Calculations on the recoil ejection of SiCl(NH2) from the surface of rearranged form of amorphous Si3N4 with NH2 and NH, then modified (added HCl: 3.4 per nm²) (kick along the outward normal to the group SiCl(NH2) as a whole, which has 2 Si-N bonds to the surface and whose Si lies 1.89 Å below the highest atom, 1.16 nm² cell at 0 K, one trajectory after a recoil of 17.62 eV) with r2SCAN molecular dynamics (remark: a learned potential made the glass) yield a SiCl(NH2) kinetic energy perpendicular to the surface at 92.47 fs of 3.22 eV, a SiCl(NH2) kinetic energy perpendicular to the surface at 110.47 fs of 3.16 eV and a SiCl(NH2) kinetic energy perpendicular to the surface at 127.6 fs of 3.13 eV.